First-principles data

When a film with its surfaces parallel to the (0001) planes of Pt₃Au₂ (~12 Å thick ({111} of the parent cubic lattice)) is calculated with vdW-DF3-opt2, the density of states within about 0.2 eV of the Fermi level is 0.970 states/eV per atom.
When SrLa₄Pt₄ (space group I4/m, tetragonal) is calculated with SevenNet-l3i5 (machine-learned potential), the volume is 31.8 Å³ per atom.
We ran PET-MAD-S 1.6 (machine-learned potential) on the (1 0 0) face of ordered Ba₀.₈Ca₀.₂F₂ (space group I4/m, tetragonal) (9.5 Å thick film) and found that its surface energy is 1.00 J/m².
When the Cd(Al) defect (site 1 of 5) in InAl₅AsSb₅ (space group P3m1, trigonal) (site fraction 1/20) is calculated with HSE06 (remark: doubtful), the calculated widest gap near the Fermi level is 0.895 eV, the net spin moment of the cell is 0.000 μB and the largest spin moment on one atom is 0.000 μB.
When a neutral Rh interstitial in Rh2Al3 (space group P-3m1) (30-atom cell) is calculated with r2SCAN, the density of states within about 0.4 eV of the Fermi level is 0.369 states/eV per atom.
We ran rev-vdW-DF2 on the neutral Cu(La) defect in La₂Ir₃CuP₄ (space group P4̄m2, tetragonal) (30-site supercell) and found that its density of states within about 0.4 eV of the Fermi level is 0.408 states/eV per atom.
When TlNi₃O₆ (space group C2/m, monoclinic) is calculated with HSE06, the density of states within about 0.2 eV of the Fermi level is 0.466 states/eV per atom.
When the Cd(Rh) defect in A15 Nb₃Rh (12.5% Cd substitution) is calculated with PBEsol, the density of states within about 0.4 eV of the Fermi level is 0.941 states/eV per atom.
When the (1 0 1) face of LaRhAsF (space group P4/nmm, tetragonal) (7.3 Å thick film) is calculated with HSE06, the electron affinity is 2.74 eV.
We ran r2SCAN on the (0 0 1) face of ZrIn₂ (space group I4₁/amd, tetragonal) (13.6 Å thick film) and found that its mean distance to the nearest neighbour is 3.040 Å, its distance between the film's outermost nuclei is 11.89 Å and its shortest distance between two atoms is 2.991 Å.
We ran v2-sregTM on a sheet of AgBSe2 (space group P-1) (1 layer) and found that its mean electron mass is 0.58 electron masses.
We ran r2SCAN on the neutral Rh(Mg) defect (next to 3 Cu) in Ba₄Mg₂RhCu (space group P6̄m2, hexagonal) (32-site supercell) and found that its mean outward shift of the defect site's first shell of neighbours is -0.150 Å and its largest shift of a host atom is 0.212 Å.
When Sc₂Ni₃Si (space group P6₃/mmc, hexagonal) is calculated with r2SCAN+rVV10, the density of states within about 0.4 eV of the Fermi level is 0.549 states/eV per atom.
We ran r2SCAN+D4 on the Sb(S) defect (next to 3 Cd and 1 Mg) in ordered Mg₀.₅Cd₀.₅S₀.₅Se₀.₅ (space group P3m1, trigonal) (site fraction 1/8) (remark: doubtful: the moment doesn't fit the electron count, so bands are partly filled on this k-mesh) and found that its net spin moment of the cell is 0.778 μB and its largest spin moment on one atom is 0.262 μB.
When a two-dimensional crystal of Nb₃ReSe₈ (space group Cm, monoclinic) (number of layers: 1) is calculated with rVV10, the largest spin moment on one atom is 0.314 μB.
We ran r2SCAN+SOC on the W(Pd) defect in hexagonal PdTe (site fraction 1/16) (remark: doubtful: it includes the strain energy of another functional's geometry) and found that its substitution energy is 2.28 eV.
When the (100) surface of In2MnTeO8 (space group Cmmm) (9.9 Å film) is calculated with HISS, the work function is 6.36 eV.
When V₂ZrCrN₄ (space group Pmmm, orthorhombic) is calculated with PET-OMat-S (machine-learned potential), the energy of formation is -1.01 eV per atom.
When the (100) surface of Sc4CS3 (space group I4/mmm) (12.6 Å film) is calculated with PBEsol, the density of states within about 0.2 eV of the Fermi level is 0.422 states/eV per atom.
We ran HSE06 on Cr substituting for Ge in chalcopyrite ZnGeAs2 (space group I-42d) (1 in 8) (remark: doubtful: it includes the strain energy of another functional's geometry) and found that its substitution energy is 1.18 eV.
We ran PET-MAD-S 1.6 (machine-learned potential) on Hf6PtSe2 (space group P-62m) and found that its volume is 19.5 Å³ per atom.
When the (112̄0) face of BaLa₂Co (space group R3̄m, rhombohedral) (4.0 Å thick film) is calculated with r2SCAN, the surface energy is 0.62 J/m².
We ran HSE06 on the Cd(In) defect (site 2 of 4) in ordered In₀.₅Ga₀.₁₂₅Al₀.₃₇₅N (space group Pm, monoclinic) (site fraction 1/8) and found that its substitution energy is 2.68 eV.
We ran PET-MAD-S 1.6 (machine-learned potential) on Sc₅Ag₄Al (space group P4/mmm, tetragonal) and found that its energy of formation is -0.32 eV per atom.
When a neutral Ga vacancy (site 4 of 4) in InGa2AlSe4 (space group P3m1) (48-atom cell, from the pure elements) is calculated with PET-OMat-S+D3(BJ) (machine-learned potential), the defect formation energy is 2.19 eV.
We ran MACE-MPA-0 (machine-learned potential) on the Se(Ga) defect in Ga₂S₂Te (space group I4₁md, tetragonal) (site fraction 1/12) and found that its substitution energy is 2.68 eV.
When the Ag(Cu) defect (site 1 of 2) in Cu₃Si (space group Pmmn, orthorhombic) (site fraction 1/24) is calculated with PET-OMat-S (machine-learned potential), the substitution energy is 0.74 eV.
When the neutral v(Al) defect (site 3 of 4) in ordered In₀.₃₇₅Ga₀.₁₂₅Al₀.₅N (space group Pm, monoclinic) (32-site supercell) is calculated with r2SCAN, the mean outward shift of the defect site's first shell of neighbours is 0.326 Å and the largest shift of a host atom is 0.421 Å.
We ran r2SCAN+rVV10 on Zn substituting for Pt in MoPt4 (space group C2/m) (1 in 24) and found that its substitution energy is -0.67 eV.
When 6H-BaFeO3 (space group P63/mmc) is calculated with PBEsol, the density of states within about 0.4 eV of the Fermi level is 0.258 states/eV per atom, the spin polarisation near the Fermi level is -55.91 % and the largest spin moment on one atom is 3.419 μB.
When a vanadium-for-zirconium substitution in HfZrMoZn (space group P4mm, tetragonal) (site fraction 1/8) is calculated with PBEsol, the substitution energy is 0.63 eV.
We ran PET-OMat-S (machine-learned potential) on the neutral v(Pt) defect (site 3 of 4) in FePt₉Ga₂ (space group P4/mmm, tetragonal) (48-atom cell, μ_i = μ_i(pure element)) (remark: not the ground state) and found that its defect formation energy is 0.99 eV.